With HSE06, we obtain for a substitutional barium impurity at the lanthanum site in LaO2 [Immm, No. 71] (1 of 10 replaced) (remark: doubtful) a M_tot per cell of 1 μB.